{"formula": "SnGe3", "sg": "P-4m2", "case": "dilute Ni solute", "xc": "r²SCAN", "heat of solution of Ni [eV]": 0.92, "heat of solution of Ni at saturation [eV]": 1.44, "change of volume by one atom of Ni [Å³]": -23.1}
{"formula": "Ta5Ru6Rh", "sg": "Immm", "case": "single nickel impurity atom", "xc": "r²SCAN", "heat of solution of Ni [eV]": -0.16, "heat of solution of Ni at saturation [eV]": 0.15, "change of volume by one atom of Ni [Å³]": -9.2}